Calculated properties

| crystal | symmetry | system | expt. | method | remark | surface energy [J/m2] |
|---|---|---|---|---|---|---|
| orthorhombic CoNiB (010) | Ima2 | 7.4 Å thick layer | - | PBEsol | - | 3.3 |
| orthorhombic Sr2PdO3 (100) | Immm | 7.2 Å thick layer | - | PBE | - | 1.1 |
| β-Si3N4 | P63/m | (0001) surface, 4.4 Å film | Si3N4 (phase not stated): mean surface energy 1.8 J/m² (powder, clean, not oxidised) | WC | doubtful: it includes the strain energy of another functional's geometry | 3.0 |
| zinc-blende aluminum monophosphide (110) | - | 11.7 Å thick layer | - | LDA | doubtful: it includes the strain energy of another functional's geometry | 1.1 |
| hcp Co | P63/mmc | (10-10) surface, 6.5 Å film | Co (β (HCP), P63/mmc): mean surface energy 2.1 J/m² | PBE | - | 2.3 |
| beta-tritin tetranitride (0001) | - | 3.4 Å thick layer | - | PBEsol | - | 0.9 |
| cubic chromium monosilicide (001) | P2_13 | 6.8 Å thick layer | - | r2SCAN | doubtful: it includes the strain energy of another functional's geometry | 2.2 |
| tetragonal tantalum tetratelluride (100) | P4/mcc | 6.6 Å thick layer | - | PET-OMat-S (machine-learned potential) | - | 0.1 |